crystal, space group, case, method, remark, result
W2Tb2Si2C, C2/m, -, r2SCAN, 4f moments left out, magnetic moment 0.00 μB per atom
LaGdCu4 intermetallic, P6/mmm, -, r2SCAN, -, magnetic moment 0.00 μB per atom
silicon containing 10^16.7 gallium atoms per cm³ and grown at 1100 °C, -, -, VASP (PBEsol with hybrid band edges), "in holes, at the solubility limit", log₁₀(doping limit/cm⁻³) 19.88
"ZrO2: monoclinic ZrO2 with 1 C, 1 N and 1 H added, and 1 O removed, structure adda6c", -, -, our DFT code (PBEsol), -, total energy change from the initial state -0.94 eV
"HfO2: polar orthorhombic HfO2 with 1 La and 2 O added, and 1 Hf removed, in charge state −1, structure 8d8595", -, -, our DFT code (PBEsol), -, total energy change from the initial state 0.47 eV
BaOsO5 (barium osmium oxide), P4, spin polarisation off, r2SCAN+rVV10, -, theoretical density 6.36 g cm⁻³; atomization energy per atom 5.26 eV atom⁻¹
RbGaMo2O8 (rubidium gallium molybdenum oxide), P-3m1, -, DD-r2SCANH with spin-orbit coupling, -, calculated E_gap 7.39 eV
cubic barium silicide (210), -, -, PBE, -, WF 3.23 eV
LuYTe3 (lutetium yttrium telluride), R-3, H_i, "the study of a defect (r2SCAN+rVV10, against HSE06's band edges)", -, mid-gap defect formation energy in the most favourable chemical-potential limit 1.61 eV
"Si: the Si(001) surface with 4 N and 2 H added, structure 7a9f55", -, -, our DFT code (PBEsol), -, total energy change from the initial state -5.91 eV
Y3Zr7Pt6 intermetallic, P-62m, -, r2SCAN, -, average volume per atom 20.9 A^3/atom
Ti2Ge2SbSe (001), P4/nmm, -, r2SCAN, -, WF 5.15 eV
potassium bismuth double tungstate, C2/c, Nb_W, "the study of a defect (r2SCAN, along one configuration coordinate)", -, Huang–Rhys parameter S of the defect center 18.5
germanium containing 10^20.4 gallium atoms per cm³ and grown at 900 °C, -, -, "HSE (25% exact exchange in Si, 33% in Ge) defect energies with mass action", "in holes, at the solubility limit", log₁₀(doping limit/cm⁻³) 20.72
LuTa7Ru2 intermetallic, P4/mmm, spin polarisation off, r2SCAN, -, calculated E_gap 0.00 eV
"BN: monolayer hexagonal BN with 3 Si added, structure adcbe6", -, -, r2SCAN, -, total energy change from the initial state -0.81 eV